Computed values

With r2SCAN on r2SCAN+rVV10 geometries, we obtain for an unsupported (110) slab of rutile TiO₂ (space group P42/mnm) containing 6 cation layers (bare 2×1 supercell of 38 Å² with 1 Zr substituting for Ti, dopants in cation layer 2 from the surface) (remark: the same calculation in r2SCAN+rVV10 missed its lab check) a segregation energy from the film's middle (negative if favorable) of -0.051 eV per Zr.